When rhombohedral LiKClI (space group R3m) is calculated with PBE+D3, the ΔE_f is -1.84 eV atom⁻¹.